| Compound | Case | Method | Remark | Result |
|---|---|---|---|---|
| amorphous mixed oxide of indium, gallium and zinc in the atomic proportions 2:3:1 | Ga atom (neighbours O at 1.92, 1.93 and 2.04 Å; H at 1.54 Å; nearest metal Ga at 3.15 Å; 1.54 Å from the defect) at an O vacancy with one H 2.3 Å away (charge 0; as H on metal; the missing O was bonded to 2 Ga and 1 Zn; the metals nearest to the vacant site are Ga at 1.6 Å, Zn at 2.6 Å, Ga at 2.9 Å, Zn at 3.4 Å and Ga at 3.4 Å) | r²SCAN | not checked against measurements; a learned potential made the glass; this method's Ga and In couplings were 30 to 70% too small in two measured radicals; the isotropic part lacks core polarization; this form is never the stable one in HSE06 | isotropic hyperfine coupling a_iso of gallium-69 125 MHz; ⁶⁹Ga hyperfine tensor eigenvalue closest to zero 119 MHz; gallium-69 principal hyperfine parameter A of intermediate magnitude 120 MHz; ⁶⁹Ga HFC tensor principal value of greatest magnitude 136 MHz |
| baddeleyite (ZrO₂) | substitutional Cl impurity at the O site next to a substitutional La impurity at the Zr site (ClO–LaZr), charge -1, spin 1/2, on the O site with 3 Zr at a mean 2.09 Å, about C1 symmetry, nucleus: O with 4 Zr at 2.11 to 2.38 Å, 2.13 Å from the atom with the most spin | r2SCAN on HSE06 geometries | the sign means little, as η is near 1 | nuclear quadrupole coupling constant of ¹⁷O 0.48 MHz |